DFT results

* ZrRuP [Pnma], (001) surface, 10.9 Å film: PBEsol surface energy 2.62 J/m2
* MoWSi4 [Cmmm], (100) surface, 9.0 Å film: optB86b-vdW (remark: doubtful: it includes the strain energy of another functional's geometry) surface energy 2.54 J/m2
* Fe3NiSi2 [Amm2], (010) surface, 7.8 Å film: PET-OMat-S (machine-learned potential) surface energy 1.50 J/m2
* MoP [P-6m2], (11-20) surface, 6.4 Å film: LDA surface energy 2.79 J/m2
* W₂B [I4/mcm], (101)-oriented surface, 5.4-Å-thick slab: SevenNet-l3i5 (machine-learned potential) surface energy 3.76 J/m2
* PdTeSe [P3m1], (112̄0)-oriented surface, 5.8-Å-thick slab: PBEsol surface energy 0.73 J/m2
* In₃As₂Sb [P3m1], (112̄0)-oriented surface, 6.6-Å-thick slab: PET-OMAD-S (machine-learned potential) surface energy 0.48 J/m2
* hcp Ag [P63/mmc], (11-20) surface, 7.3 Å film: PET-OMat-S (machine-learned potential) surface energy 0.84 J/m2 [experiment: Ag (Fm-3m): mean surface energy = 1.1 J/m² (at the melting point)]